First-principles data

## BeCN2, (100)-oriented film, with a thickness of about 9 Å, orientation given in the ordered crystal's own axes
DFT (LDA) results
EA: 2.58 eV

## monoclinic Hf4Se5S3 (space group Pm)
r2SCAN+D3(BJ) results
heat of formation: -1.67 eV per atom

## Be2Hf (space group P6/mmm), (11-20) surface, 7.5 Å film
MS0 results
remark: doubtful: it includes the strain energy of another functional's geometry
E_surf: 2.68 J/m²

## orthorhombic ZnCuAs (space group Cmc2_1), silicon dopant on an arsenic site (Si_As), 1 of 8 replaced
r2SCAN+D3(BJ)-ATM results
near-Fermi-level density of states (DOS, window half-width ≈ 0.4 eV): 0.105 states/eV per atom